{"formula": "reaction Ru(PhEt)(chd)* → Ru(PhEt)* + chd* on Ru(0001) precovered with 10.1 H per nm²", "case": "1.59 nm² cell, PhEt: ethylbenzene, chd: 1,3-cyclohexadiene", "xc": "RPBE//rev-vdW-DF2", "remark": "the search may have missed a lower arrangement of the layer; only an estimate, as no saddle converged; the reactant is unbound in this method, so this means little", "forward barrier E_a,fwd, referenced to the adsorbed reactant [eV]": 3.03}
{"formula": "dissociation of adsorbed CHCHCHCHCHCC into adsorbed CCHCHCHCHCC and H on Mo(110)", "xc": "RPBE//rev-vdW-DF2", "forward barrier E_a,fwd, referenced to the adsorbed reactant [eV]": 0.55}
{"formula": "the reaction HN(CH3)2* → N(CH3)2* + H* on Ir(111)", "xc": "r²SCAN+rVV10//rev-vdW-DF2", "remark": "the same calculation in rev-vdW-DF2 missed its lab check", "forward barrier E_a,fwd, referenced to the adsorbed reactant [eV]": 1.19, "transition-state energy relative to the gas-phase reactant [eV]": -0.62}
{"formula": "the reaction CH3C(CH2)NH* → CH3C(CH2)N* + H* on Cu(111)", "xc": "r²SCAN+rVV10//rev-vdW-DF2", "remark": "the same calculation in rev-vdW-DF2 missed its lab check", "forward barrier E_a,fwd, referenced to the adsorbed reactant [eV]": 1.62}
{"formula": "dissociation of adsorbed RhCl(PF3)2 into adsorbed Rh(PF3)2 and Cl on CH3-precovered Rh(111) (6.4 CH3 per nm²)", "case": "periodic surface cell of 1.57 square nanometres", "xc": "r²SCAN+rVV10//rev-vdW-DF2", "remark": "the same calculation in rev-vdW-DF2 missed its lab check on clean surfaces' barriers; the saddle has no imaginary mode on a rigid slab; the slab's lower magnetic state isn't used", "forward barrier E_a,fwd, referenced to the adsorbed reactant [eV]": 0.32, "transition-state energy relative to the gas-phase reactant [eV]": -2.77, "change in apparent activation energy relative to the clean surface, both measured from the gas phase [eV]": 0.89}
{"formula": "elementary step (CH3)3CNH2* → CH3C(CH2)(CH3)NH2* + H* on β-Mo2N(001) (Mo/N termination)", "xc": "RPBE//rev-vdW-DF2", "forward barrier E_a,fwd, referenced to the adsorbed reactant [eV]": 0.89, "transition-state energy relative to the gas-phase reactant [eV]": 0.43}
{"formula": "surface reaction Ti(NH)I(ads) → Ti(HI)N(ads) on TiN(100) with N/Ti termination", "xc": "RPBE//rev-vdW-DF2", "forward barrier E_a,fwd, referenced to the adsorbed reactant [eV]": 2.84}
{"formula": "the reaction SiIOH* → OH* + SiI* on Si-terminated tetragonal WSi2(112)", "xc": "optB88-vdW//rev-vdW-DF2", "remark": "the same calculation in rev-vdW-DF2 missed its lab check", "forward barrier E_a,fwd, referenced to the adsorbed reactant [eV]": 0.43}